DFT results

monoclinic ordered Ta0.25Nb0.75C (space group C2/m), hydrogen-on-carbon substitution (HC) (next to 4 Nb and 2 Ta), 25% H substitution by GGA-PBEsol -> a 10.34 angstrom, length of lattice vector b 3.137 angstrom, c 5.400 angstrom, mean distance between the dopant and its 6 nearest neighbours 2.244 angstrom, relative change in mean atomic volume -2.044 %
trigonal In4ScAlAs5N (space group P3m1) by PBE+rVV10L (remark: doubtful: it includes the strain energy of another functional's geometry) -> E_mix (ref. In4ScAlN6 and In4ScAlAs6, both P3m1) 101.1 meV/atom
orthorhombic EuPtAl2Ga (space group Fmm2) by PBEsol+U -> net magnetic moment μ 1.4 μB per atom
tetragonal ordered Al0.25In0.5Ga0.25N (space group P-42m) by GW (G₀W₀@PBE) -> computed band gap 1.5 eV
hexagonal Li3P (space group P63/mmc), S substituting for P, 1 in 6 by GGA-PBE (remark: doubtful) -> substitution energy -0.4 eV
wurtzite AlAs (space group P63mc), Ge substituting for Al, 1 in 24 by r2SCAN0 -> computed largest eigenvalue gap in the neighborhood of the Fermi level 1.458 eV, computed energy separation between the highest filled and lowest empty states 1.067 eV, maximum local spin moment 0.122 μB; vs lab value: undoped AlAs (F-43m): band gap 2.15 eV (300 K)
trigonal NbSiC2 (space group P3m1) by GGA-PBE -> near-Fermi-level density of states (DOS, window half-width ≈ 0.2 eV) 0.604 states/eV per atom, Fermi-surface average of v_F 2.932 10⁵ m/s
tetragonal ordered GaSb0.5As0.25P0.25 (space group P-42m) by GGA-PBE -> formation energy -0.2 eV/atom